Task: estimate the hybrid DFT (HSE06) result for the (110) surface of LiPdH (P4/mmm) (9.7 Å film).
Answer: workfunction 2.99 eV

Task: estimate the hybrid DFT (HSE06) result for a neutral Al interstitial (Al_i) in Al1 Hg2 Li1 Se4 (I-4, No. 82) (40-atom cell).
Answer: calculated largest energy gap near the Fermi level 1.080 eV and calculated HOMO-LUMO energy gap ΔEHL 0.000 eV

Q: What does r²SCAN+D3(BJ)-ATM give for the (010) surface of N2 Ta1 Zr3 (Cmcm, No. 63) (11.0 Å film)?
A: The surface formation energy is 2.53 J/m².

Task: estimate the DFT (PBEsol) result for a neutral Ir vacancy (site 2 of 3) in Y2Ir4GeSi3 (P-4m2) (30-atom cell, from the pure elements).
Answer: energy of formation 2.50 eV

Q: What does DFT (LDA) give for a neutral Sn-site vacancy (VSn) (next to 4 Si) in Ge3 Si7 Sn2 (Cm, No. 8) (36-atom cell)?
A: The calculated HOMO-LUMO energy gap ΔEHL is 0.000 eV.

Task: estimate the hybrid DFT (HSE06) result for Se incorporated on the P sublattice (SeP) (site 4 of 6) in Al1 B2 P3 (P3m1, No. 156) (1 in 18).
Answer: calculated largest energy gap near the Fermi level 0.306 eV and calculated HOMO-LUMO energy gap ΔEHL 0.000 eV

Q: What does hybrid DFT (HSE06) give for Al1 Ti3 V2 (Cmmm, No. 65) (remark: doubtful: it relaxed to a cell whose proportions differ from the given one's by over 8%)?
A: The DOS near EF (about ±0.4 eV) is 0.890 states/eV per atom, the highest zone-center phonon frequency of the computed cell is 332.1 cm⁻¹ and the mixing energy relative to V5Al and Ti5Al in the Cmmm structure is 73.17 meV atom⁻¹.

Task: estimate the hybrid DFT (HSE06) result for Ge8 Ni3 Pd2 Ru3 (Pm, No. 6).
Answer: DOS near EF (about ±0.4 eV) 0.172 states/eV per atom

Q: What does hybrid DFT (HSE06) give for Ag1 Cu1 Mn1 S4 Si1 (I-4, No. 82)?
A: The calculated band gap is 2.55 eV.

Task: estimate the DFT (PBEsol) result for the (110) surface of Au3 In3 Sn2 (Pmm2, No. 25) (9.5 Å film).
Answer: surface formation energy 0.52 J/m²

Q: What does DFT (r2SCAN) give for a neutral Rb interstitial (Rb_i) in hexagonal close-packed Rb (36-atom cell, from the pure elements)?
A: The energy of formation is 0.60 eV.

Task: estimate the SCAN+rVV10 result for a neutral Mg-site vacancy (VMg) in Ag5 Cu1 Mg2 (Pbam, No. 55) (32-atom cell).
Answer: DOS near EF (about ±0.4 eV) 0.283 states/eV per atom

Q: What does r²SCAN+SOC give for the (001) surface of Al6 Nb1 Ti5 (Immm, No. 71) (17.8 Å film) (remark: doubtful: it includes the strain energy of another functional's geometry)?
A: The surface formation energy is 1.76 J/m².

Task: estimate the optB88-vdW result for Ge incorporated on the Si sublattice (GeSi) in Al5 Si1 (P31m, No. 157) (1 in 12).
Answer: DOS near EF (about ±0.4 eV) 0.432 states/eV per atom

Q: What does HSE06+D3(BJ) give for Te incorporated on the Se sublattice (TeSe) (site 6 of 7) in ordered Sn0.75Ge0.25S0.25Se1.75 (Cm, No. 8) (1 in 21)?
A: The ΔE_sub is 0.62 eV.

Task: estimate the DFT (r2SCAN) result for a neutral Zn-site vacancy (VZn) in Ca2 Rh1 Zn3 (R-3m, No. 166) (24-atom cell).
Answer: average outward displacement of the defect's nearest neighbors 0.044 Å and displacement d_max of the most displaced host atom 0.137 Å

Task: estimate the DFT (r2SCAN) result for a neutral Co-on-Ni antisite defect (CoNi) in Al3 Co2 Ni1 (P3m1, No. 156) (54-atom cell).
Answer: DOS near EF (about ±0.4 eV) 0.592 states/eV per atom and spin polarization near EF -42.95 %

Task: estimate the HISS result for the (010) surface of ordered GaP0.5Sb0.5 (C2/m, No. 12) (5.5 Å film) (remark: doubtful: it includes the strain energy of another functional's geometry).
Answer: surface formation energy 0.63 J/m²

Q: What does DFT (r2SCAN) give for a neutral Ba-site vacancy (VBa) in As3 Ba2 Ta1 (Cmcm, No. 63) (24-atom cell)?
A: The DOS near EF (about ±0.4 eV) is 0.189 states/eV per atom.

Task: estimate the DFT (r2SCAN) result for the (11-20) surface of Ba2 Cu1 P2 Pd1 (P-6m2, No. 187) (6.2 Å film).
Answer: workfunction 2.97 eV

Q: What does r²SCAN+rVV10 give for Co incorporated on the Fe sublattice (CoFe) in Fe1 Nb3 Zr2 (R-3m, No. 166) (1 in 4)?
A: The ΔE_sub is -0.36 eV.

Q: What does vdW-DF2 give for a neutral La vacancy in LaYO3 (P-6m2) (30-atom cell, from the pure elements) (remark: doubtful: it includes the strain energy of another functional's geometry)?
A: The energy of formation is 9.32 eV.

Task: estimate the DFT (PBEsol) result for the (010) surface of Ga4 Sc1 Zr1 (Imm2, No. 44) (9.8 Å film).
Answer: surface formation energy 1.71 J/m²

Task: estimate the hybrid DFT (HSE06) result for the (110) surface of Ag1 Al1 Ca1 Y1 (F-43m, No. 216) (5.1 Å film).
Answer: calculated band gap 0.00 eV

Task: estimate the DFT (PBEsol) result for Zr incorporated on the W sublattice (ZrW) in scheelite-type BaWO4 (I4_1/a, No. 88) (1 in 8).
Answer: ΔE_sub 3.14 eV

Q: What does hybrid DFT (HSE06) give for the (010) surface of MgVO3 (Cmcm) (20.3 Å film)?
A: The ionization energy is 6.66 eV.

Q: What does DFT (PBEsol) give for HfV5 (P2/m)?
A: The average volume per atom is 14.3 Å³/atom.

Q: What does DFT (r2SCAN) give for the (11-20) surface of Cu1 Si1 Sr2 (R3m, No. 160) (6.2 Å film)?
A: The surface formation energy is 0.72 J/m².

Task: estimate the DFT (r2SCAN) result for the (100) surface of Ag2 Ge1 O3 (Cmc2_1, No. 36) (9.7 Å film).
Answer: calculated band gap 0.97 eV
Measurements on bulk Ag2 Ge1 O3 (phase not stated) find a band gap of 1.8 eV.

Q: What does DFT (LDA) give for a two-dimensional crystal of Cr1 Mn1 Se4 (P2/m, No. 10) (2 layers)?
A: The DOS near EF (about ±0.2 eV) is 0.420 states/eV per atom, the spin polarization near EF is 67.44 % and the largest local spin magnetic moment μ_spin is 3.028 μB.

Task: estimate the HISS result for the (100) surface of Mg4 Mn1 S1 Te4 (I-4, No. 82) (19.7 Å film).
Answer: calculated band gap 2.15 eV

Task: estimate the BLYP+D3(BJ) result for O6 Se1 Sr2 Zn1 (Fm-3m, No. 225).
Answer: E_form -1.91 eV/atom